{"compound": "h-BN", "space_group": "P63/mmc", "system": "Sr-on-B substitution (Sr(B))", "method": "r2SCAN+rVV10", "Bader charge of the Sr atom in charge state +1 [e]": 1.55, "Bader charge of the Sr atom in charge state 0 [e]": 1.51, "Bader charge of the Sr atom in charge state -1 [e]": 1.48}
{"compound": "A-type La2O3", "system": "Sr-on-La substitution (Sr(La))", "method": "r2SCAN", "Bader charge of the Sr atom in charge state +1 [e]": 1.57, "Bader charge of the Sr atom in charge state -1 [e]": 1.57}
{"compound": "cubic Y2O3", "space_group": "Ia-3", "system": "Sr on Y's site, on the 8a site with 6 O neighbours at a mean 2.28 Å", "method": "r2SCAN", "Bader charge of the Sr atom in charge state -1 [e]": 1.57}
{"compound": "wurtzite AlN", "space_group": "P63mc", "system": "Sr-on-Al substitution (Sr(Al))", "method": "r2SCAN", "Bader charge of the Sr atom in charge state -1 [e]": 1.38}
{"compound": "Si2ON2", "space_group": "Cmc21", "system": "Sr-on-Si substitution (Sr(Si))", "method": "r2SCAN", "remark": "this charge state isn't settled", "Bader charge of the Sr atom in charge state +2 [e]": 1.58, "Bader charge of the Sr atom in charge state -2 [e]": 1.54}
{"compound": "SrF2(111)", "system": "top Sr atom (originally bonded to 7 F) carrying 2 acac (the surface has 2 F fewer), 1.29 nm² cell", "method": "r2SCAN+rVV10", "remark": "crowded by its periodic images", "Bader charge q of the strontium atom [e]": 1.72, "total Bader charge of the ligands [e]": -1.72, "displacement of the Sr atom away from the surface [Å]": 0.03, "shortest bond length between the Sr atom and the surface [Å]": 2.35, "remaining surface coordination of the Sr atom, ligands excluded": 6}
{"compound": "ferroelectric orthorhombic ZrO2", "system": "Sr-on-Zr substitution (Sr(Zr))", "method": "r2SCAN", "Bader charge of the Sr atom in charge state 0 [e]": 1.59, "Bader charge of the Sr atom in charge state -2 [e]": 1.58}
{"compound": "alpha-Si3N4", "system": "Sr-on-Si substitution (Sr(Si)), 6c site, 4-fold coordinated by nitrogen, average site–N distance 1.74 Å", "method": "r2SCAN", "remark": "this charge state isn't settled", "Bader charge of the Sr atom in charge state +3 [e]": 1.58, "Bader charge of the Sr atom in charge state 0 [e]": 1.52, "Bader charge of the Sr atom in charge state -2 [e]": 1.49}